First-principles data

[transition-state theory on rev-vdW-DF2//r2SCAN+rVV10 (no better than guessing on published processes)] bare Cu(111) against SiOCH (modelled by methylated amorphous SiO₂ with 2.8 Si-CH₃ and 1.4 OH per nm²), initial uptake of tricarbonyl(2,3-dimethylbutadiene)ruthenium after the inhibitor butanethiol (100 Pa; a full layer wherever it stays), precursor at 10 Pa (remark: this method missed its lab check on sticking probabilities; first steps on ideal surfaces, not a film's selectivity; one patch of a glass that a learned potential made; the slab may have a lower form; this approach missed its lab check on selectivity; uptake on Cu(111) is rough; uptake on SiOCH may be too low): log10 of the ratio of the uptake rate on Cu(111) to that on SiOCH at 150 °C = -46.4